{"compound": "threefold vacancy beside Sn and Nb in HfO2 at Δμ(O) = −2 eV", "method": "VASP (PBEsol, Makov-Payne)", "remark": "Fermi level 2 eV below the conduction edge", "formation energy [eV]": 2.76}